DFT results

Task: estimate the DFT-r2SCAN result for hexagonal Pd12FeTi3 [P-6m2].
Answer: shear modulus 80 GPa and Young's modulus of elasticity 212 GPa

Q: What does HSE06+D3 give for chalcopyrite-type ZnGeP2?
A: The ΔEf is -0.26 eV/atom.
As measured, ZnGeP2 (I-42d) has a formation enthalpy of -96.7 kJ/mol.

Task: estimate the DFT-HSE06 result for rhombohedral InBi3Te6 [R3m].
Answer: calculated direct band gap 0.96 eV and calculated band gap in the presence of spin-orbit coupling 0.05 eV

Task: estimate the DFT-r2SCAN result for trigonal Sn6CuTi10 [P-31m].
Answer: bulk modulus B 112 GPa

Task: estimate the DFT-HSE06 result for monoclinic CrGaY2O6 [P2_1/c].
Answer: calculated direct band gap 4.53 eV and calculated band gap in the presence of spin-orbit coupling 4.53 eV

Q: What does DFT-r2SCAN give for orthorhombic AgCu4Sr [Cmmm]?
A: The crystal density is 7.41 g/cm^3, the E_hull (compound itself excluded from the hull) is 33 meV/atom, the cohesive energy is 3.44 eV/atom and the total DOS at the Fermi energy is 0.41 per eV per atom.

Q: What does r²SCAN+rVV10 give for the orthorhombic Au2GeTe2S (100) surface [Cmc2_1]?
A: The surface energy is 0.20 J m⁻².

Task: estimate the DFT-r2SCAN result for the orthorhombic GaCdON (010) surface [Pca2_1].
Answer: surface energy 1.02 J m⁻²